We ran PET-OMAD-S (machine-learned potential) on Pb5S2Se2Te [I4mm] (I4mm order with 40% unlike pairs) and found that its energy relative to the I4mm order with 60% unlike pairs is 4.917 meV/atom. We ran PBE0@PBE on In3Ga2AlN6 [P3m1] (+3% shear strain between [11-20] and [1-100]) and found that its calculated smallest direct gap is 2.057 eV. When Sn2SbCl [P-6m2] is calculated with DFT-LDA, the calculated band gap is 0.00 eV. When Ge5SiN8 [R-3m] is calculated with RPBE, the hole mass (harmonic mean over directions) is 0.785 m_e. When ordered Ge0.25Si0.75 [Fmm2] (-0.5% axial strain in the [001] direction) is calculated with DFT (PBEsol), the volume is 21.9 Å³ per atom. We ran DFT (PBEsol) on RuCo2NiSi8 [P4/mmm] (at 4 GPa) and found that its volume is 12.9 Å³ per atom. We ran DFT (PBEsol) on InI [Cmcm] and found that its hole mass (harmonic mean over directions) is 0.189 m_e. When As2SiO5 [Cmc2_1] (using the Sb2SiO5 cell parameters) is calculated with mBJ, the calculated smallest direct gap is 4.574 eV. We ran DFT (PBEsol) on Ni3SeO6 [R3] (using the Ni3TeO6 cell parameters) and found that its mean distance to the nearest neighbour is 1.963 Å and its mean distance from the Se site to its 6 nearest neighbours is 1.958 Å. We ran r2SCAN meta-GGA on TiSc3N4 [Pm-3m] and found that its lowest optical phonon at the zone centre (negative if imaginary) is 224.4 cm⁻¹. When CuAg2Co [Pmm2] (P = 6 GPa) is calculated with DFT-LDA, the magnetic moment is 0.41 μB per atom. We ran DFT (PBEsol) on PbGeCSi [P3m1] and found that its lattice constant a is 3.818 Å, its lattice constant c is 12.52 Å, its density is 6.721 g/cm³, its mean distance to the nearest neighbour is 2.218 Å, its shortest distance from C to its first shell of neighbours is 1.878 Å and its longest distance from C to its first shell of neighbours is 2.326 Å. When ordered NiGe0.5Si0.5 [Pmc2_1] ((001) plane strained biaxially by +1.5%) is calculated with DFT (PBEsol), the density of states at the Fermi level is 0.290 states/eV per atom, the energy relative to the unstrained cell is 4.359 meV/atom and the mean in-plane stress, positive in tension is 3.747 GPa. We ran HSE06 hybrid DFT on Pb2HfTiO6 [R3m] (remark: doubtful: the step to a band edge, which was taken from another method's bands, may not hold here) and found that its calculated smallest direct gap is 4.311 eV. When Fe2SrP4O14 [P-1] (opposite spins on successive (001) layers) is calculated with DFT (PBE), the largest spin moment on one atom is 4.645 μB. We ran DFT (PBE) on MoN [I4/mmm] and found that its density of states within about 0.2 eV of the Fermi level is 0.476 states/eV per atom and its mean Fermi velocity is 4.632 10⁵ m/s. We ran PET-MAD-S 1.6 (machine-learned potential) on Si4C3Ge [Pm] ((001) plane strained biaxially by -1%) and found that its volume is 12.3 Å³ per atom. When IrCo2 [I4/mmm] (using the Co2Cu cell parameters) is calculated with DFT (PBE) (remark: doubtful), the density of states within about 0.2 eV of the Fermi level is 1.337 states/eV per atom. We ran MACE-MPA-0+D3(BJ) (machine-learned potential) on 8H-SiC [P6_3mc] (+1.5% axial strain in the [11-20] direction) and found that its energy relative to the unstrained cell is 2.903 meV/atom and its uniaxial stress, positive in tension is 5.977 GPa. We ran r2SCAN meta-GGA on In5B2N7 [R3m] and found that its hole mass (harmonic mean over directions) is 0.195 m_e. We ran DFT (PBE) on Se [C2/m] (remark: doubtful) and found that its density of states within about 0.2 eV of the Fermi level is 0.192 states/eV per atom. We ran DFT (PBEsol) on ordered Hf0.5Zr0.5NiSi2 [Pm] ((001) plane strained biaxially by +1.5%) and found that its lattice constant a is 5.226 Å, its lattice constant b is 3.901 Å, its lattice constant c is 5.533 Å, its density is 7.352 g/cm³, its mean distance to the nearest neighbour is 2.454 Å and its shortest distance from Si to its first shell of neighbours is 2.350 Å. When CrMoC [P3m1] is calculated with SevenNet-l3i5 (machine-learned potential), the formation energy is -0.07 eV per atom. We ran DFT (PBEsol) on GaAgY2 [P4/mmm] and found that its volume is 22.4 Å³ per atom.